Calculated properties

When the (110) facet of chalcopyrite BeSiP<sub>2</sub> is calculated with the study of adsorption in HSE06+D4 (starting from r2SCAN's structures), the energy of adsorption of CO from the D4-corrected HSE06 hybrid functional is -0.86 eV.
When the (110) facet of zinc-blende GeSi [#216] is calculated with the study of adsorption in HSE06+D4 (starting from r2SCAN's structures), the energy of adsorption of CO from the D4-corrected HSE06 hybrid functional is -1.01 eV.
When the (100) facet of tetragonal B1 Cl15 Li2 Zr6 [#139] (slab: large) is calculated with the study of adsorption in HSE06+D4 (starting from r2SCAN+rVV10's structures), the energy of adsorption of CO from the D4-corrected HSE06 hybrid functional is -0.73 eV.
We ran the study of adsorption in HSE06+D4 (starting from r2SCAN's structures) on the (112) facet of tetragonal Ge1 Na2 O6 U1 [#84] and found that its energy of adsorption of CO from the D4-corrected HSE06 hybrid functional is -0.28 eV.